{"compound": "α-cristobalite SiO2(101) with 4.9 single silanols per nm²", "system": "band of the O-H stretch of hydrogen-bonded OH bonded to Si (one mode per cell) at the reacting site before the step Zn-O-H* + Hf(NMe2)4 → Zn-O-Hf(NMe2)3* + HNMe2 (earlier: ZnMe2 binds at O-H and loses Me as CH4, then H2O replaces the grafted group's Me with OH, releasing CH4), 1.6 nm² cell", "method": "DFT-PBEsol", "remark": "such values missed their lab check in r2SCAN+rVV10", "harmonic wavenumber [1/cm]": 2626}
{"compound": "a-HfO2 with 6.7 surface OH sites per nm²", "system": "band of the Hf-Cl stretch of Cl bonded to Hf (mixed with the antisymmetric Hf-O stretch of OH bonded to two Hf; one mode per cell) at the reacting site after the step O-H* + HfCl4 → O-HfCl3* + HCl, cell area 1.2 nm²", "method": "r²SCAN+rVV10", "remark": "such values missed their lab check in r2SCAN+rVV10; one small patch, and a learned potential made the glass; the product may have lower forms; less sure, as it couples to atoms that were held", "harmonic wavenumber [1/cm]": 372, "vibrational wavenumber in the harmonic approximation with hydrogen exchanged for deuterium [1/cm]": 367}
{"compound": "pristine Ru(0001)", "system": "band of the skeletal bend at C bonded to O and W (mixed with the skeletal bend at W bonded to four C and four Ru; the higher in wavenumber of 2 such; 2 modes per cell) at the reacting site after the step W(CO)5* → W(CO)4* + CO* (earlier: W(CO)6 dissociates at its bond to CO), cell area 1.0 nm²", "method": "DFT-PBEsol", "remark": "such values missed their lab check in r2SCAN+rVV10; the product may have lower forms", "intensity-weighted band center in the harmonic approximation [1/cm]": 492}
{"compound": "diamond-cubic Ge", "space_group": "Fd-3m", "system": "Sn on Ge's site next to interstitial H, at the measured lattice, charge -1, C3v symmetry, local vibrational mode: the 2nd highest of 2, a bend or wag of H across its bond to Ge, 2-fold degenerate", "method": "RPBE", "remark": "the cell may be too small", "harmonic mode frequency ω (64-site supercell, Brillouin zone sampled at one point) [1/cm]": 715}